Calculated properties

Q: What does r²SCAN+rVV10 give for KCoTiO4 [Pma2]?
A: The average volume per atom is 13 Å³/atom.

Task: estimate the r²SCAN+rVV10 result for half-Heusler ScPtBi.
Answer: average volume per atom 22 Å³/atom

Task: estimate the r2SCAN meta-GGA result for LaSn [Cmcm].
Answer: average volume per atom 32 Å³/atom

Q: What does DFT (PBEsol) give for BaPdC3 [P6/mmm]?
A: The average volume per atom is 16 Å³/atom.